Computed values

| Formula | Symmetry | Case | Functional | Remark | Result |
|---|---|---|---|---|---|
| Au4Sn2Bi3 | C2/m | (110) surface, 7.9 Å film | vdW-DF-cx | - | density of states within about 0.2 eV of the Fermi level 0.369 states/eV per atom |
| CoNiCu₃ | R3m, #160 | (112̄0) face, film thickness 7.4 Å | HISS | - | density of states within about 0.2 eV of the Fermi level 0.297 states/eV per atom; spin polarisation near the Fermi level 3.89 %; largest spin moment on one atom 1.982 μB |
| YScSb | P4/nmm, #129 | (100) face, film thickness 10.7 Å | HSE06 | - | density of states within about 0.2 eV of the Fermi level 0.771 states/eV per atom |
| AuAg2Sn | I-4m2 | (100) surface, 6.5 Å film | r²SCAN+rVV10 | - | density of states within about 0.2 eV of the Fermi level 0.340 states/eV per atom |
| epsilon-Cu₃Sn | Pmmn, #59 | (001) face, film thickness 4.8 Å | HSEsol | doubtful | density of states within about 0.2 eV of the Fermi level 0.239 states/eV per atom |
| TiAu2Al | - | (110) film, about 9 Å thick | PBEsol | - | density of states within about 0.2 eV of the Fermi level 0.654 states/eV per atom; spin polarisation near the Fermi level 21.86 %; largest spin moment on one atom 0.845 μB |
| MgAgSn | F-43m | - | r2SCAN | - | density of states within about 0.2 eV of the Fermi level 0.346 states/eV per atom; mean Fermi velocity 10.21 10⁵ m/s |
| Cu3Au-type Ni₃Sn | - | (111) face, film thickness 6.4 Å | r2SCAN | - | density of states within about 0.2 eV of the Fermi level 1.259 states/eV per atom |